Calculations on SnTiPb₂O₆ (P4/mmm) (on the lattice of Ba2TiSnO6) with WC yield a calculated band gap of 2.08 eV.